Calculated properties

GFN1-xTB (tight binding) gives GeSi3C3Sn (No. 160) (under uniaxial strain of +0.5% in the [1-100] direction) a density of states within about 0.2 eV of the Fermi level of 0.112 states/eV per atom.

MACE-MPA-0 (machine-learned potential) gives Ni12Sn3Sb (No. 25) a shear modulus (Hill average) of 53.99 GPa, a Young's modulus (Hill average) of 146.1 GPa, a Poisson's ratio (Hill average) of 0.353, a longitudinal speed of sound in a polycrystal of 4.995 km/s, a transverse speed of sound in a polycrystal of 2.383 km/s and an elastic Debye temperature of 340.2 K.

rev-vdW-DF2 gives chromium disulfide (CrS2) (No. 164) (under uniaxial strain of -2.4% in the [1-100] direction) a mean transverse strain of 0.683 %.

DFT (PBEsol) predicts that Ca3In (No. 225) (biaxial ε_∥ = +1.5%, (111) plane) (remark: without LO-TO splitting) has a highest zone-center phonon frequency of 186 cm⁻¹.

SCAN predicts that Zr2CN (No. 59) (remark: doubtful: it includes the strain energy of another functional's geometry) has a formation energy of -1.4 eV per atom.

DFT (PBE) gives rocksalt rubidium bromide (No. 225) a hole mass (harmonic mean over directions) of 1.465 m_e.

DFT (PBEsol) predicts that Fe13Sn3 (Pm-3m) has a volume of 13 Å³ per atom.

MACE-MPA-0 (machine-learned potential) predicts that Sc2InGaO6 (No. 146) (biaxial ε_∥ = -1%, (11-20) plane) has an energy relative to the unstrained cell of 1.979 meV/atom and a mean in-plane stress, positive in tension of -2.725 GPa.

DFT (PBEsol) predicts that In2Al5P2Sb5 (No. 8) has a hole mass (harmonic mean over directions) of 0.264 m_e.

DFT (PBE) gives Ti2ZrMoSi4 (No. 6) a shortest distance from Zr to its first shell of neighbours of 2.616 Å and a longest distance from Zr to its first shell of neighbours of 2.851 Å.

PW91 gives CdSe (Fm-3m) (+1.2% uniaxial strain along [111]) a mean Fermi velocity of 4.171 10⁵ m/s, an energy relative to the unstrained cell of 0.693 meV/atom and a uniaxial stress, positive in tension of 0.808 GPa.

DFT (PBEsol) predicts that MgCd3Te4 (No. 8) (biaxial ε_∥ = +2.4%, (010) plane) has a volume of 35 Å³ per atom.

MACE-MPA-0 (machine-learned potential) predicts that Nb2IrNiSi2 (No. 166) (remark: without LO-TO splitting) has a highest zone-center phonon frequency of 243 cm⁻¹.

PET-OMat-S (machine-learned potential) predicts that tungsten(VI) oxide (WO3) (No. 221) (biaxial ε_∥ = -0.75%, (001) plane) has a lowest optical phonon at the zone centre (negative if imaginary) of -25.51 cm⁻¹.

optB86b-vdW gives MgCd5Se3Te3 (P3m1) a computed band gap of 0.3 eV.

PET-OMat-S (machine-learned potential) predicts that SrBaMg4Sb4 (P2/m) has a bulk modulus of 37 GPa.